{"compound": "cubic Rh", "space_group": "Fm-3m", "system": "(111) cleavage through a layer of interstitial He, Γ_He = 4.0 nm⁻² (1 per 4 primitive 2D cells), cell charge q = 0, cleaved between atomic planes spaced by 2.19 Å", "method": "r²SCAN", "remark": "r2SCAN probably overstates the clean faces' magnetism", "largest atomic magnetic moment (at a rigid opening of 1.4 Å) [μB]": 0.47, "largest atomic magnetic moment (at a rigid opening of 2.2 Å) [μB]": 0.55, "largest atomic magnetic moment (rigidly separated, far apart) [μB]": 0.56}
{"compound": "cubic Ni", "space_group": "Fm-3m", "system": "free-standing (110) slab, 1.84 nm thick,, 15-atomic-layer-thick film", "method": "PBEsol", "largest atomic magnetic moment [μB]": 0.75, "lowest atomic magnetic moment (negative if opposed to the largest) [μB]": 0.60, "net sum of the atomic magnetic moments (per 15-atom cell) [μB]": 9.63}
{"compound": "cubic Co", "space_group": "Fm-3m", "system": "free-standing (100) slab, 2.94 nm thick,, 17-atomic-layer-thick film", "method": "r²SCAN on rescaled PBEsol geometries", "remark": "a lower magnetic state may have been missed", "largest atomic magnetic moment [μB]": 1.98, "lowest atomic magnetic moment (negative if opposed to the largest) [μB]": 1.84, "net sum of the atomic magnetic moments (per 17-atom cell) [μB]": 32.14}
{"compound": "hexagonal Ti", "space_group": "P63/mmc", "system": "unsupported Ø 0.79 nm nanowire with [0001] axial orientation, made, 13-atom repeat unit", "method": "r²SCAN", "remark": "partly reconstructed from the ideal cut; a lower magnetic state may have been missed; magnetic here, unlike the bulk, perhaps spuriously", "largest atomic magnetic moment [μB]": 1.50, "lowest atomic magnetic moment (negative if opposed to the largest) [μB]": -1.10, "net sum of the atomic magnetic moments (per 13-atom cell) [μB]": 0.58}